Simulation summary

CCSD(T)//ωB97X-D3(BJ) run on gas-phase DEA pathway of SiF3(SH) with SiF3⁻ as the ionic fragment and SH as the neutral fragment (remark: not checked against measurements) finished: minimum energy thermochemically required for the reaction at 0 K = 1.76 eV
CCSD(T)//ωB97X-D3(BJ) run on gas-phase ion-pair formation e⁻ + Si(allyl)Me3 → Si(allyl)Me2⁺ + CH3⁻ + e⁻ (remark: not checked against measurements) finished: minimum energy thermochemically required for the reaction at 0 K = 9.77 eV
PBE0-D3(BJ)//ωB97X-D3(BJ) run on ionizing electron–Fe(OH)2 collision producing Fe(OH) + OH⁺ + 2e in the gas phase (remark: not checked against measurements; a ground state's spin is unsure) finished: minimum energy thermochemically required for the reaction at 0 K = 17.40 eV
ωB97M-V//ωB97X-D3(BJ) run on gas-phase electron-impact dissociative ionization Mo(O)H2 + e⁻ → MoH2⁺ (rearranged) + O + 2e⁻ (remark: not checked against measurements) finished: minimum energy thermochemically required for the reaction at 0 K = 13.34 eV
B2GP-PLYP-D3(BJ)//ωB97X-D3(BJ) run on F-atom loss on electron ionization of gaseous TaFCl2 (products: TaCl2⁺ + F + 2 e⁻) (remark: not checked against measurements; a ground state's spin is unsure) finished: minimum energy thermochemically required for the reaction at 0 K = 14.13 eV
ωB97M-V//ωB97X-D3(BJ) run on gas-phase dissociative ionization e⁻ + ZrCpF3 → ZrF3⁺ + Cp + 2 e⁻ (remark: not checked against measurements) finished: minimum energy thermochemically required for the reaction at 0 K = 12.08 eV
ωB97M-V//ωB97X-D3(BJ) run on formation of the CFClBr⁺/I⁻ ion pair in electron collisions with free CFClBrI molecules (remark: not checked against measurements) finished: minimum energy thermochemically required for the reaction at 0 K = 6.90 eV
r2SCAN-D4//ωB97X-D3(BJ) run on O atom elimination from PdO2 upon gas-phase electron capture to leave the PdO⁻ anion (remark: not checked against measurements; a ground state's spin is unsure) finished: minimum energy thermochemically required for the reaction at 0 K = 1.46 eV
ωB97M-V//ωB97X-D3(BJ) run on formation of the CClI2⁺/I⁻ ion pair in electron collisions with free CClI3 molecules (remark: not checked against measurements) finished: minimum energy thermochemically required for the reaction at 0 K = 6.26 eV
PBE0-D3(BJ)//ωB97X-D3(BJ) run on dissociative electron attachment to gas-phase SiHF2I yielding I⁻ and SiHF2 (remark: not checked against measurements) finished: minimum energy thermochemically required for the reaction at 0 K = 0.34 eV
B2GP-PLYP-D3(BJ)//ωB97X-D3(BJ) run on gas-phase dissociative electron attachment e⁻ + TaCl4(dmae) → TaCl3(dmae)⁻ + Cl, dmae: 2-dimethylaminoethoxo (remark: not checked against measurements) finished: minimum energy thermochemically required for the reaction at 0 K = 3.20 eV
B2GP-PLYP-D3(BJ)//ωB97X-D3(BJ) run on formation of the Al(AsH3)⁺/Cl⁻ ion pair in electron collisions with free AlCl(AsH3) molecules (remark: not checked against measurements) finished: minimum energy thermochemically required for the reaction at 0 K = 6.85 eV
CCSD(T)//ωB97X-D3(BJ) run on the gas-phase dissociative ionization e⁻ + SiH2(NSi2H6) → SiH(NSi2H6) + H⁺ + 2 e⁻ (remark: not checked against measurements) finished: minimum energy thermochemically required for the reaction at 0 K = 15.90 eV
r2SCAN-D4//ωB97X-D3(BJ) run on O atom elimination from SO2 upon gas-phase electron capture to leave the SO⁻ anion (remark: not checked against measurements) finished: minimum energy thermochemically required for the reaction at 0 K = 4.43 eV
r2SCAN-D4//ωB97X-D3(BJ) run on gas-phase ion-pair formation e⁻ + GeMe3(vinyl) → GeMe3⁺ + C2H3⁻ + e⁻ (remark: not checked against measurements) finished: minimum energy thermochemically required for the reaction at 0 K = 9.40 eV
CCSD(T)//ωB97X-D3(BJ) run on the gas-phase dissociative ionization e⁻ + Zr(OtBu) → Zr + OtBu⁺ (rearranged) + 2 e⁻ (remark: not checked against measurements; an atom's spin-orbit lowering may be too small) finished: minimum energy thermochemically required for the reaction at 0 K = 11.04 eV
CCSD(T)//ωB97X-D3(BJ) run on electron-impact production of H⁺ from gaseous CoH with neutral Co and 2 free electrons in the final state (remark: not checked against measurements; spin-contaminated) finished: minimum energy thermochemically required for the reaction at 0 K = 16.30 eV
ωB97M-V//ωB97X-D3(BJ) run on the gas-phase dissociative ionization e⁻ + SiH2(OtBu) → SiH2 + OtBu⁺ (rearranged) + 2 e⁻ (remark: not checked against measurements) finished: minimum energy thermochemically required for the reaction at 0 K = 9.46 eV
PBE0-D3(BJ)//ωB97X-D3(BJ) run on gas-phase dissociative ionization e⁻ + AlCl2(OPh) → AlCl(OPh) + Cl⁺ + 2 e⁻ (remark: not checked against measurements) finished: minimum energy thermochemically required for the reaction at 0 K = 17.84 eV
B2GP-PLYP-D3(BJ)//ωB97X-D3(BJ) run on gas-phase dissociative electron attachment e⁻ + Ru(EtCp)Me(CO)2 → Ru(EtCp)(CO)2 + CH3⁻ (remark: not checked against measurements) finished: minimum energy thermochemically required for the reaction at 0 K = 2.46 eV
r2SCAN-D4//ωB97X-D3(BJ) run on gas-phase dissociative electron attachment e⁻ + SiMe3(OCH2CF3) → SiMe2(OCH2CF3) + CH3⁻ (remark: not checked against measurements) finished: minimum energy thermochemically required for the reaction at 0 K = 3.80 eV
B2GP-PLYP-D3(BJ)//ωB97X-D3(BJ) run on the gas-phase ion-pair formation e⁻ + Ni(NMe2)2 → Ni(NMe2)⁺ + NMe2⁻ + e⁻ (remark: not checked against measurements; a ground state's spin is unsure) finished: minimum energy thermochemically required for the reaction at 0 K = 8.71 eV
ωB97M-V//ωB97X-D3(BJ) run on gas-phase ion-pair formation e⁻ + InMe3(C2H4) → InMe3⁻ + C2H4⁺ + e⁻ (remark: not checked against measurements) finished: minimum energy thermochemically required for the reaction at 0 K = 10.30 eV
r2SCAN-D4//ωB97X-D3(BJ) run on gas-phase DEA pathway of Co(CO)2(NO) with Co(CO)(NO)⁻ as the ionic fragment and CO as the neutral fragment (remark: not checked against measurements) finished: minimum energy thermochemically required for the reaction at 0 K = 0.35 eV
B2GP-PLYP-D3(BJ)//ωB97X-D3(BJ) run on I-atom loss on electron ionization of gaseous BI2 (products: BI⁺ + I + 2 e⁻) (remark: not checked against measurements) finished: minimum energy thermochemically required for the reaction at 0 K = 11.29 eV
B2GP-PLYP-D3(BJ)//ωB97X-D3(BJ) run on gas-phase Ir(CO)⁺ production via e⁻ + Ir(CO)(NO) → Ir(CO)⁺ + NO + 2e⁻ (remark: not checked against measurements) finished: minimum energy thermochemically required for the reaction at 0 K = 11.77 eV
B2GP-PLYP-D3(BJ)//ωB97X-D3(BJ) run on gas-phase dissociative electron attachment e⁻ + Si(iPr)4 → Si(iPr)3⁻ + iPr (remark: not checked against measurements) finished: minimum energy thermochemically required for the reaction at 0 K = 2.45 eV
B2GP-PLYP-D3(BJ)//ωB97X-D3(BJ) run on the gas-phase dissociative ionization e⁻ + Zr(iPr)Cl3 → Zr(iPr)Cl2⁺ + Cl + 2 e⁻ (remark: not checked against measurements) finished: minimum energy thermochemically required for the reaction at 0 K = 11.64 eV
PBE0-D3(BJ)//ωB97X-D3(BJ) run on gas-phase dissociative ionization e⁻ + APTES → Si(OEt)3 + NH2CH2CH2CH2⁺ (rearranged) + 2 e⁻, parent molecule: (3-aminopropyl)triethoxysilane (remark: not checked against measurements) finished: minimum energy thermochemically required for the reaction at 0 K = 9.63 eV
CCSD(T)//ωB97X-D3(BJ) run on gas-phase dissociative ionization e⁻ + CMe4 → CH2tBu⁺ (rearranged) + H + 2 e⁻, parent molecule: neopentane finished: minimum energy thermochemically required for the reaction at 0 K = 10.95 eV
B2GP-PLYP-D3(BJ)//ωB97X-D3(BJ) run on I-atom loss on electron ionization of gaseous InFI2 (products: InFI⁺ + I + 2 e⁻) (remark: not checked against measurements) finished: minimum energy thermochemically required for the reaction at 0 K = 10.60 eV
B2GP-PLYP-D3(BJ)//ωB97X-D3(BJ) run on gas-phase dissociative electron attachment e⁻ + GaMe2(NEt2) → GaMe(NEt2)⁻ + CH3 (remark: not checked against measurements) finished: minimum energy thermochemically required for the reaction at 0 K = 2.01 eV